Computed values

| Crystal | Case | Method | Remark | Result |
|---|---|---|---|---|
| amorphous InGaZnO<sub>4</sub> quenched at 270 K/ps | Ga atom (bonded to 5 O at 1.86 to 2.18 Å), defect-free, melt-quenched sample 5 | LAK on r2SCAN geometries | such values missed their lab check; a learned potential made the glass | ⁷¹Ga C_Q 25.2 MHz |
| 4H-SiC(0001) with bilayer-height steps and H termination away from the reaction site | reaction Al(CH3)3(g) → Al(CH3)2* + CH3* (dissociative adsorption) at two neighbouring atoms of a step's edge (bare C and bare C), 2.62 nm² supercell | r2SCAN+rVV10 | its electronic state is in doubt | zero-point correction to E<sub>a</sub> from the adsorbed state -0.03 eV; zero-point energy correction to the transition-state energy relative to the separated reactants -0.02 eV |
| cubic diamond (C) | interstitial hydrogen paired with aluminum on a lattice site (H<sub>i</sub>–Al<sub>C</sub>), charge 0, atom: C with 1 H at 1.10 Å, 3 C at 1.52 to 1.54 Å and 1 Al at 2.01 Å, 1.1 Å from the defect | r2SCAN ΔSCF | such values missed their lab check; it made C-H's shift too negative | C 1s XPS chemical shift relative to the defect-free host -0.13 eV |
| amorphous Al<sub>2</sub>O<sub>3</sub> layer between (110)-oriented molybdenum electrodes with an additional 6.2 oxygen atoms per square nanometre | O atom (bonded to 1 Al at 1.75 Å and 2 Mo at 2.01 to 2.20 Å; 1.7 Å into the amorphous Al2O3 from the electrode's outer plane) in a stack | PBEsol ΔSCF on r2SCAN geometries | atoms' shifts narrowly missed their lab check; one small model of the interface; the stack has a lower, rebuilt form; the shift's zero is unsure by a few tenths of an eV | O 1s XPS chemical shift referenced to the average binding energy of amorphous Al<sub>2</sub>O<sub>3</sub> sites 3 to 5.5 Å from the metal -1.63 eV; initial-state O 1s binding-energy shift, referenced to the average in the a-Al<sub>2</sub>O<sub>3</sub> at 3–5.5 Å from the metal -0.14 eV; screening contribution to the O 1s binding energy shift relative to the average at 3–5.5 Å from the metal in amorphous Al<sub>2</sub>O<sub>3</sub> -1.49 eV |
| monoclinic HfO<sub>2</sub> | interstitial hydrogen paired with oxygen-site nitrogen (H<sub>i</sub>–N<sub>O</sub>), charge +1, spin 1/2, on the O site with 3 Hf at a mean 2.08 Å, about C1 symmetry, nucleus: Hf with 6 O at 2.05 to 2.24 Å and 1 N at 2.17 Å, 2.17 Å from the atom with the most spin | HSE | this charge is never the stable one; the isotropic part lacks core polarization | isotropic component of the ¹⁷⁷Hf hyperfine tensor -16.8 MHz; dipolar ¹⁷⁷Hf hyperfine coupling constant T (A∥ = a<sub>iso</sub> + 2T) 0.38 MHz |
| gas-phase reaction Al(CH3CH2CH2CH2)(CH3)2 → Al(C2H5)(CH3)2 + C2H4 | - | PBE0-D3(BJ) | the same calculation in ωB97M-V missed its lab check on main-group barriers | single-step activation enthalpy at 298 K 159.2 kJ mol⁻¹; activation entropy at 298 K and 1 bar (one step) -8 J/(mol K) |
| HfCp2Cl2 adsorbed on amorphous Al2O3 with 7.2 OH per nm² | adsorbed as the whole molecule, 0.90 per square nanometre | r2SCAN+rVV10 | not checked against measurements; one small patch, and a learned potential made the glass; the surface is metastable, as it has a lower form | adsorption energy, negative when adsorption is favourable -1.40 eV |
| O-site vacancy in 1:2 In:Zn amorphous oxide (cation atomic ratio) | N = 156 atoms, sample 3 | HSE06 (relaxed in HSE06) | a learned potential made the glass; not checked against measurements | long-range E<sub>m</sub> from the lowest-energy site in the +2 charge state 1.32 eV |
| Si(100)-(2×1), with one NH2 and one H on each dimer, and every NH2 on the same side of the row | band of the Hf-Cl stretch of Cl bonded to Hf (mixed with the motion of the slab's own bonds; the higher in wavenumber of 2 such; one mode per cell) at the reacting site after the step N-H* + HfCl4 → N-HfCl3* + HCl, 1.2 nm² cell | r2SCAN+rVV10 | not checked against measurements; this method's intensities are noisy on Si and Ge, and weak ones by twofold or more; the product may have lower forms; less sure, as it couples to atoms that were held | integrated IR absorption intensity per cell, polarised along the surface normal 27 km/mol |
| an isolated pair of neutral Cu and Hg atoms | lowest electronic state found, spin-unrestricted | scalar-relativistic ωB97M-V | unlike r2SCAN's | net number of unpaired electrons at 1 Å 1 |
| anatase-phase TiO<sub>2</sub> in which 1 La and 1 Ta replace Ti atoms in a cell of 16 formula units | lowest-energy config. found, stress σ = 0, s.g. C2, ideal anatase axes a ≤ b | GGA-PBEsol | not checked against measurements; the cell is polar, so this may be a frozen ferroelectric's response; includes local shifts around the defects | ionic polarisation using formal charges 3.4 μC/cm2 |
| cell of 8 TiO<sub>2</sub> units in the α-PbO<sub>2</sub> structure with 1 Ti exchanged for W and 2 O for N | relaxed to zero stress, lowest-energy configuration sampled, SG C2 | r2SCAN+rVV10 | not checked against measurements; the α-PbO2-type cell's phonons weren't tested | length of the shortest cell axis 4.552 Å; intermediate lattice parameter 4.899 Å; largest lattice constant 5.550 Å; V per formula unit 30.94 Å³; largest atomic shift from an ideal position 0.08 Å |
| SiMe2(NMe2)2 adsorbed on hydroxylated hexagonal La2O3(0001), with 10.0 OH per nm² | adsorbed as the whole molecule, 0.83 per square nanometre | r2SCAN+rVV10 | one of several forms of this termination; the surface is metastable, as it has a lower form | shortest H-bond distance r(H···N), surface O-H donor 2.03 Å; maximum change in Si–N bond length upon adsorption 0.031 Å; maximum change in C–N bond length upon adsorption 0.015 Å |
| methylated a-SiO<sub>2</sub> (SiOCH model) with 2.8 Si-CH<sub>3</sub> and 1.4 OH per nm² | reaction [C4H9O3P]H* + HfCl4 → [C4H9O3P]HfCl3* + HCl at a full inhibitor layer of butylphosphonic acid (bound by BuPO3H2 + OH* → PC4H10O3* + H2O; 0.7 per nm²), 10 Pa gas pressure, 1.45 nm² cell | transition-state theory on r2SCAN+rVV10 | not checked against measurements; a chelated product may be lower; no saddle was found; one patch of a glass that a learned potential made; the products lie above the transition state; the slab may have a lower form; with estimated vibrations | log10 of the site-normalised net rate (s⁻¹) at 150 °C, parallel reactions not considered 0.2; log10 of the site-normalised net rate (s⁻¹) at 250 °C, parallel reactions not considered 3.2; log10 of the site-normalised net rate (s⁻¹) at 350 °C, parallel reactions not considered 4.0 |
| a shorted capacitor of wurtzite Al0.67Sc0.33N (0001) between Ti-ended TiN(111) electrodes | 8 cation planes thick, ordered alloy with zigzag chains of the rarer cation, rock-salt TiN strained to fit the film, abrupt single-domain model, with 1/3 N removed for each outermost cation at its top interface, polarized toward the top interface | RPBE on r2SCAN+rVV10 geometries | not checked against measurements; the electrode is strained by up to 5.6%; includes any change in the interface's reconstruction | energy change from the stoichiometric interface (relative to N2 at 0 K, uncorrected) 2.54 eV per N removed |
| gaseous InCpMe | name: (cyclopentadienyl)(methyl)indium | binary-encounter-Bethe (BEB) theory on Hartree-Fock orbitals with an ωB97M-V threshold | not checked against measurements | electron-impact ionisation rate coefficient for Maxwellian electrons at kT = 2 eV 1.4e-15 m³/s; electron-impact ionisation rate coefficient for Maxwellian electrons at kT = 3 eV 7.4e-15 m³/s; electron-impact ionisation rate coefficient for Maxwellian electrons at kT = 5 eV 3.5e-14 m³/s; electron-impact ionisation rate coefficient for Maxwellian electrons at kT = 10 eV 1.5e-13 m³/s |